{"formula": "α-cristobalite SiO2(101) with 4.9 single silanols per nm²", "case": "reaction O-SiH2(OH)* + H2O → O-SiH(OH)2* + H2 (co-reactant's ligand exchange; following O-H* + SiH2(NEt2)2 → O-SiH2(NEt2)* + HNEt2 and then O-SiH2(NEt2)* + H2O → O-SiH2(OH)* + HNEt2; the grafted Si is bonded to one O of the surface), 1.63 nm² cell", "xc": "transition-state theory on r2SCAN+rVV10", "remark": "this method missed its lab check on barriers; a higher saddle may lie on the way", "log10 of the rate of crossing the barrier in s⁻¹ (from the gas at 1 Torr, per free site, 100 °C)": -7.0, "log10 of the rate of crossing the barrier in s⁻¹ (from the gas at 1 Torr, per free site, 200 °C)": -5.5, "log10 of the rate of crossing the barrier in s⁻¹ (from the gas at 1 Torr, per free site, 300 °C)": -4.5, "log10 of the rate of crossing the barrier in s⁻¹ (from the gas at 1 Torr, per free site, 400 °C)": -3.8, "log10 of the rate constant of crossing the barrier in s⁻¹ (from the adsorbed state, 100 °C)": -5.6, "log10 of the rate constant of crossing the barrier in s⁻¹ (from the adsorbed state, 200 °C)": -2.1}
{"formula": "otherwise H-passivated Ge(110) surface", "case": "reaction SiF4(g) → SiF3* + F* (dissociative adsorption) at two bonded surface atoms (bare Ge and bare Ge), 1.36 nm² cell", "xc": "transition-state theory on HSE06-D3(BJ)//r2SCAN+rVV10 with a ωB97M-V cluster correction", "remark": "r2SCAN+rVV10 missed its lab check on barriers; a higher saddle may lie on the way", "log10 of the rate of crossing the barrier in s⁻¹ (from the gas at 1 Torr, per free site, 300 °C)": -3.2, "log10 of the rate of crossing the barrier in s⁻¹ (from the gas at 1 Torr, per free site, 400 °C)": -2.4, "log10 of the rate of crossing the barrier in s⁻¹ (from the gas at 1 Torr, per free site, 500 °C)": -1.9, "log10 of the rate constant of crossing the barrier in s⁻¹ (from the adsorbed state, 300 °C)": 4.6, "log10 of the rate constant of crossing the barrier in s⁻¹ (from the adsorbed state, 400 °C)": 5.6, "log10 of the rate constant of crossing the barrier in s⁻¹ (from the adsorbed state, 500 °C)": 6.4}